Simulation summary

With r2SCAN+D3(BJ), we obtain for MgZnSi$_{2}$As$_{4}$ [Pc] a ⟨ε$_{∞}$⟩ of 9.675 and a directionally averaged long-wavelength refractive index of 3.111.